First-principles data

With r²SCAN+rVV10, we obtain for Ba<sub>2</sub>HOI (#12) an average electron effective mass of 1.10 mₑ.